{"compound": "BaSi2B2O8", "space_group": "Pnma", "method": "HSE", "calculated E_gap [eV]": 7.52}